Simulation summary

With HSE, we obtain for BaPb2Te3 (P-3m1) (-0.5% (0001) biaxial strain) a calculated energy band gap of 1.80 eV.